Simulation summary

We ran LDA on r2SCAN+rVV10 geometries on a (100)-oriented freestanding β-Ga2O3 (C2/m) film 6 cation layers thick (1 substitutional In on Ga sites per 35 Å² cell, cation layer 2, no adsorbates, 2×1 in-plane supercell, hkl relative to a 12.2 Å × 3.0 Å × 5.8 Å cell) (remark: not checked against measurements) and found that its solution energy (taking up bixbyite In2O3 and giving off β-Ga2O3) is 0.257 eV per In and its change in vacuum-level discontinuity on dopant incorporation (surface near the dopants minus remote surface) is -0.14 eV.
We ran r2SCAN on r2SCAN+rVV10 geometries on the 6-cation-layer rutile (P42/mnm) TiO2(110) slab in vacuum (p(2×1), clean surfaces, 2 substitutional In at Ti sites with 1 O vacancy per 38 Å² cell, dopants in the middle of the film) (remark: not checked against measurements) and found that its solution energy (taking up bixbyite In2O3 and giving off rutile TiO2) is 1.310 eV per In and its magnitude of the change in the vacuum-level step ΔE_vac due to doping is 0.23 eV.